We ran PBEsol on HSE06 geometries on a complex of Hf-site Y and O-site N in monoclinic hafnia (space group P2_1/c, No. 14) (charge -1, spin 1/2, on the O site with 4 Hf at a mean 2.20 Å, about C1 symmetry, nucleus: O with 3 Hf at 2.04 to 2.15 Å, 2.79 Å from the atom with the most spin) (remark: this charge is never the stable one) and found that its isotropic ¹⁷O hyperfine coupling a is -6.47 MHz, its axial ¹⁷O hyperfine coupling b (A∥ = a + 2b) is -7.51 MHz, its quadrupole coupling eQVzz/h of ¹⁷O is -0.53 MHz and its net spin on the atom (in its Voronoi cell) is 0.048 electrons.